Within harmonic transition-state theory on RPBE//rev-vdW-DF2, the reaction Si2H6* + F* → SiH3SiH2* + HF* on Ir(111) precovered with 11.6 F per nm² (1.03 nm² cell) (remark: a pose with a barely broken bond is lower; an adsorbate has partly split; an adsorbed state may be short-lived; it may split as it lands; only an estimate, as no saddle converged; may be too fast, as any rise to the separated fragments isn't counted) is found to have a log10 of the forward rate constant in s⁻¹ at 200 °C, per site at unit coverages of 8.0, a log10 of the forward rate constant in s⁻¹ at 300 °C, per site at unit coverages of 8.9 and a log10 of the forward rate constant in s⁻¹ at 400 °C, per site at unit coverages of 9.5.
Within harmonic transition-state theory on optB88-vdW//rev-vdW-DF2, Mo(acac)2* + H* → Mo(acac)* + Hacac* on Mo(321) (Hacac: acetylacetone (enol), acac: acetylacetonate) (remark: the same calculation in rev-vdW-DF2 missed its lab check on barriers; a much lower path may exist; DFT didn't follow the whole path) is found to have a log10 of the forward rate constant in s⁻¹ at 200 °C, per site at unit coverages of -12.2, a log10 of the forward rate constant in s⁻¹ at 300 °C, per site at unit coverages of -7.4, a log10 of the forward rate constant in s⁻¹ at 400 °C, per site at unit coverages of -4.1 and a log₁₀(k_−1/s⁻¹), reverse step, per site with θ = 1 for each reacting adsorbate, T = 300 °C of -3.1.